Simulation summary

The reaction Hf(MeCp)2Me(OMe) → Hf(MeCp)2(OMe)* + Me* (opening one of the surface's Si-N bonds; Hf(MeCp)2Me(OMe) = methoxo(methyl)bis(methylcyclopentadienyl)hafnium) on amorphous Si3N4 bearing 4.3 fluorine atoms and 4.3 NH groups per square nanometer (supercell area of 1.16 nm²) was studied in r2SCAN+rVV10 (remark: this method missed its lab check on barriers; its edge-sharing tetrahedra may be unusually reactive; one patch of a glass that a learned potential made; the saddle may be that of another motion; the slab has a lower form), where its activation barrier (from the adsorbed state) equals 1.25 eV and its transition-state energy (relative to the separated reactants) equals 0.22 eV. The reaction O-H* + MoO2(acac)2 → O-MoO2(acac)* + Hacac (MoO2(acac)2 = bis(acetylacetonato)dioxomolybdenum) at a full inhibitor layer of acetylacetone (enol) (bound by Hacac + OH* → C5H7O2* + H2O; 3.6 per nm²) on amorphous Al2O3 with 7.2 OH per nm² (1.11 nm² cell, gas at 10 Pa) was studied in transition-state theory on rev-vdW-DF2//r2SCAN+rVV10 (remark: not checked against measurements; crowded by its periodic images; one patch of a glass that a learned potential made; the slab has a lower form; with estimated vibrations), where its log10 of the net rate per site in s⁻¹, ignoring competing reactions (150 °C) equals -27.4, its log10 of the net rate per site in s⁻¹, ignoring competing reactions (250 °C) equals -23.1 and its log10 of the net rate per site in s⁻¹, ignoring competing reactions (350 °C) equals -20.1. Within transition-state theory on optB88-vdW//r2SCAN+rVV10, the reaction [C4H7O2]* + MoCl5 → Cl* + [C4H7O2]MoCl4* at a full inhibitor layer of butanoic acid (bound by nPrCOOH → C4H7O2* + ½ H2; 5.6 per nm²) on pristine (100) surface of TiN (1.78 nm² supercell, gas pressure 10 Pa) (remark: not checked against measurements; each molecule is taken to wait as the bound ion; from a constrained structure, not a true saddle; the adsorbed precursor is ionized, so this holds only at about one per cell; with estimated vibrations) is found to have a Arrhenius activation energy of the reaction from the adsorbed state (400 °C) of 3.66 eV and a log10 of the rate constant of the reaction from the adsorbed state in s⁻¹ (400 °C) of -16.7. Within rev-vdW-DF2//r2SCAN+rVV10, bis(ethylcyclopentadienyl)ruthenium adsorbed on a full inhibitor layer of acetone (bound by acetone → C3H5O* + ½ H2; 4.4 per nm²) on Ru(0001) (clean surface) (supercell area of 1.57 nm²) (remark: not checked against measurements) is found to have a molecular adsorption energy (negative if bound) of -0.69 eV. Within rev-vdW-DF2//r2SCAN+rVV10, the reaction 2 C3H4F3S* → (C3H4F3S)2 at a full inhibitor layer of CF3C2H4SH (bound by CF3C2H4SH → C3H4SF3* + ½ H2; 6.1 per nm²) on Cu(111) (clean surface) (supercell area of 1.48 nm²) (remark: r2SCAN+rVV10 missed its lab check on layers' densities and losses) is found to have a reaction energy (to the separated products) of 1.48 eV. (1-ethyl-1,4-cyclohexadiene)(ethylbenzene)ruthenium adsorbed on bare TiSi2(001) in the C54 phase (supercell area of 1.57 nm²) was studied in r2SCAN+rVV10 (remark: the adsorbed molecule has a nearly broken bond; the slab has a lower form), where its shortest distance from the molecule's Ru to the surface's Si equals 2.25 Å, its shortest distance from the molecule's H to the surface's Ti equals 1.92 Å, its shortest distance from the molecule's C to the surface's Ti equals 2.41 Å, its elongation of the molecule's most stretched Ru-C bond on adsorption equals 82 % and its net Bader charge of the adsorbed molecule equals -1.23 e. Tetrakis(ethylmethylamido)hafnium adsorbed on 4H-SiC(0001) with each outermost Si atom capped by a single OH (1.80 nm² supercell, gas pressure 10 Pa) was studied in transition-state theory on ωB97M-V//r2SCAN+rVV10 (remark: not checked against measurements; on the hexagonally stacked one of this polytype's two terraces), where its log10 of the equilibrium fractional coverage by the intact molecule, ignoring reactions (250 °C) equals -8.0. Within optB88-vdW//r2SCAN+rVV10, the reaction Si-H* + Ru(EtCp)2 → Si-Ru(EtCp)* + EtCpH (Ru(EtCp)2 = bis(ethylcyclopentadienyl)ruthenium) at a full inhibitor layer of butanethiol (bound by BuSH + NH2* → C4H9S* + NH3; 3.4 per nm²) on Si(100)-(2×1), with one NH2 and one H on each dimer, and every NH2 on the same side of the row (1.18 nm² cell) (remark: not checked against measurements) is found to have a transition-state energy (relative to the separated reactants) of 1.46 eV, an activation barrier (from the adsorbed state) of 2.36 eV, a reaction energy (from the separated reactants to the adsorbed products) of 1.27 eV and a reaction energy (from the separated reactants to the separated products) of 0.96 eV. The reaction Si3H8 → SiH(SiH3)2* + H* on (2×1)-reconstructed Si0.5Ge0.5(100) with each dimer atom capped by one Cl (supercell area of 1.22 nm²) was studied in r2SCAN+rVV10 (remark: one random arrangement of the alloy), where its length of the new Si-Si bond in the product equals 2.36 Å and its length of the new H-Ge bond in the product equals 1.56 Å. Within optB88-vdW//r2SCAN+rVV10, tetrakis(dimethylamido)zirconium adsorbed on a full inhibitor layer of aniline (bound by aniline → C6H6N* + ½ H2; 2.7 per nm²) on W(110) (clean surface) (supercell area of 1.48 nm²) (remark: not checked against measurements) is found to have a molecular adsorption energy (negative if bound) of -1.17 eV. Within transition-state theory on r2SCAN+rVV10, (2,4-dimethylpentadienyl)(ethylcyclopentadienyl)ruthenium adsorbed on bare cubic TaN(100), distorted (1.54 nm² cell, gas at 10 Pa) (remark: not checked against measurements; crowded by its periodic images; its electronic state is in doubt; the adsorbed molecule has a nearly broken bond; the ideal slab's distortion is peculiar to this cell) is found to have a log10 of the equilibrium fractional coverage by the intact molecule, ignoring reactions (250 °C) of 0.0. Within HSE06-D3(BJ)//r2SCAN+rVV10, bis(ethylbenzene)molybdenum adsorbed on OH-terminated α-cristobalite SiO2(101) (single silanols, 4.9 OH/nm²) (supercell area of 1.63 nm²) (remark: not checked against measurements) is found to have a molecular adsorption energy (negative if bound) of -1.12 eV. The reaction [C4H9S]* + HfCp2Me2 → Me* + [C4H9S]Hf(C5H5)2Me (HfCp2Me2 = bis(cyclopentadienyl)dimethylhafnium) at a full inhibitor layer of butanethiol (bound by BuSH + OH* → C4H9S* + H2O; 3.3 per nm²), less one molecule per cell, on amorphous HfO2 with 6.7 OH/nm² (1.19 nm² supercell, gas pressure 10 Pa) was studied in transition-state theory on HSE06-D3(BJ)//r2SCAN+rVV10 (remark: not checked against measurements; an unconfirmed saddle; one patch of a glass that a learned potential made; with estimated vibrations), where its log10 of the rate constant of the reaction from the adsorbed state in s⁻¹ (250 °C) equals 0.4. The reaction Ru(EtCp)2 → C14H17Ru* + H* (by C-H scission; Ru(EtCp)2 = bis(ethylcyclopentadienyl)ruthenium) at a full inhibitor layer of acetic acid (bound by AcOH + OH* → C2H3O2* + H2O; 4.1 per nm²) on native oxide of molybdenum, modeled as amorphous MoO3 with 4.1 OH per nm² (1.46 nm² supercell, gas pressure 10 Pa) was studied in transition-state theory on r2SCAN+rVV10 (remark: not checked against measurements; a structure isn't fully relaxed; its electronic state is in doubt; one patch of a glass that a learned potential made; other bonds change too; the product can fall back, so it assumes a further step that takes 1 s; the reference layer relaxed to a lower form; with estimated vibrations), where its log10 of the net rate per site in s⁻¹, ignoring competing reactions (150 °C) equals -8.5. Within r2SCAN+rVV10, (1-ethyl-1,4-cyclohexadiene)(ethylbenzene)ruthenium adsorbed on Co(0001) (clean surface) (supercell area of 1.47 nm²) (remark: the adsorbed molecule has a nearly broken bond) is found to have a shortest distance from the molecule's Ru to the surface's Co of 2.40 Å, a shortest distance from the molecule's C to the surface's Co of 2.06 Å, an elongation of the molecule's most stretched Ru-C bond on adsorption of 108 % and a net Bader charge of the adsorbed molecule of -0.72 e. Within transition-state theory on optB88-vdW//r2SCAN+rVV10, the reaction Ru(tmm)(CO)3 → Ru(tmm)(CO)2* + CO* (Ru(tmm)(CO)3 = tricarbonyl(trimethylenemethane)ruthenium) at a full inhibitor layer of butylphosphonic acid (bound by BuPO3H2 → PC4H10O3* + ½ H2; 4.8 per nm²), less one molecule per cell, on bare Pt(111) (1.67 nm² cell, gas at 10 Pa) (remark: not checked against measurements; from a constrained structure, not a true saddle; the reference layer relaxed to a lower form; the top may be a constrained point on the way into the layer; with estimated vibrations) is found to have a log10 of the rate constant of the reaction from the adsorbed state in s⁻¹ (250 °C) of -9.2. Within r2SCAN+rVV10, the reaction Hf(NEtMe)4 → HfC9H24N3* + C3H8N* (Hf(NEtMe)4 = tetrakis(ethylmethylamido)hafnium) on bare NiSi(010), in the setting Pnma, whose b is the shortest axis (2.26 nm² cell) (remark: the slab has a lower form) is found to have a Bader charge of the reacting Ni atom at the transition state of -0.73 e and a Bader charge of the reacting Hf atom at the transition state of 2.26 e. Within RPBE//r2SCAN+rVV10, the reaction C3H10NSi* → CH3* + C2H7NSi* at a full inhibitor layer of hexamethyldisilazane (bound by SiMe3(NHSiMe3) → SiC3H10N* + SiC3H9*; 1.3 per nm²) on Mo(110) (clean surface) (supercell area of 1.54 nm²) (remark: r2SCAN+rVV10 missed its lab check on layers' densities and losses) is found to have an activation barrier of 1.32 eV. The reaction Ru(EtCp)2 → C14H17Ru* + H* (by C-H scission; Ru(EtCp)2 = bis(ethylcyclopentadienyl)ruthenium) at a full inhibitor layer of butanethiol (bound by BuSH → C4H9S* + ½ H2; 7.0 per nm²), less one molecule per cell, on bare Rh(111) (0.99 nm² cell, gas at 10 Pa) was studied in transition-state theory on optB88-vdW//r2SCAN+rVV10 (remark: not checked against measurements; a higher saddle may lie on the way; assumes that the H is carried off; its electronic state is in doubt; r2SCAN+rVV10's magnetism here may be an artefact; the reference layer relaxed to a lower form; with estimated vibrations), where its log10 of the net rate per site in s⁻¹, ignoring competing reactions (150 °C) equals -37.0, its log10 of the net rate per site in s⁻¹, ignoring competing reactions (250 °C) equals -30.2 and its log10 of the net rate per site in s⁻¹, ignoring competing reactions (350 °C) equals -25.5. The reaction Co(CO)2(C5H4)* + H2 → Co(CO)(C5H4)(H2)* + CO (with the co-reactant's H-H bond parted) on Cu2O(100) with 5.6 bridging OH per nm² (a model of copper's native oxide), carrying the product of CoCp(CO)2 → C7H4CoO2* + H* (by C-H scission) (1.43 nm² cell, gas at 10 Pa) was studied in transition-state theory on optB88-vdW//r2SCAN+rVV10 (remark: not checked against measurements; a higher saddle may lie on the way; a spin crossing wasn't calculated; an approximate top, which may be no true saddle; its electronic state is in doubt; the precursor's own reaction is doubtful; with estimated vibrations), where its log10 of the net rate per site in s⁻¹, ignoring competing reactions (150 °C) equals -20.9, its log10 of the net rate per site in s⁻¹, ignoring competing reactions (250 °C) equals -16.1, its log10 of the net rate per site in s⁻¹, ignoring competing reactions (350 °C) equals -12.9 and its log10 of the net rate per site in s⁻¹, ignoring competing reactions (450 °C) equals -10.6. The reaction C4H12NSi* + H2 → C4H13NSi + H* at a full inhibitor layer of bis(dimethylamino)dimethylsilane (bound by SiMe2(NMe2)2 + H* → SiC4H12N* + C2H7N; 1.9 per nm²) on native-oxide model for ruthenium consisting of a disordered RuO2 layer on Ru(0001) with 3.8 OH per square nanometre (1.57 nm² supercell, gas pressure 10 Pa) was studied in transition-state theory on optB88-vdW//r2SCAN+rVV10 (remark: r2SCAN+rVV10 missed its lab check on layers' densities and losses; its electronic state is in doubt; one patch of a glass that a learned potential made; the loss may only thin the layer; the reference surface relaxed to a lower form; with estimated vibrations), where its log10 of the net rate per site in s⁻¹, ignoring competing reactions (150 °C) equals -21.9, its log10 of the net rate per site in s⁻¹, ignoring competing reactions (250 °C) equals -16.2, its log10 of the net rate per site in s⁻¹, ignoring competing reactions (350 °C) equals -12.8 and its log10 of the net rate per site in s⁻¹, ignoring competing reactions (450 °C) equals -10.4. Bis(ethylbenzene)molybdenum adsorbed on amorphous Si2N2O functionalized with NH2 at 1.7/nm², OH at 3.4/nm² and NH at 3.4/nm² (supercell area of 1.18 nm²) was studied in transition-state theory on HSE06-D3(BJ)//r2SCAN+rVV10 (remark: not checked against measurements; one patch of a glass that a learned potential made; the slab has a lower form), where its Arrhenius activation energy of molecular desorption (250 °C) equals 0.96 eV, its log10 of the rate constant of molecular desorption in s⁻¹ (150 °C) equals 6.5, its log10 of the rate constant of molecular desorption in s⁻¹ (250 °C) equals 8.7, its log10 of the rate constant of molecular desorption in s⁻¹ (350 °C) equals 10.2 and its log10 of the rate constant of molecular desorption in s⁻¹ (450 °C) equals 11.2.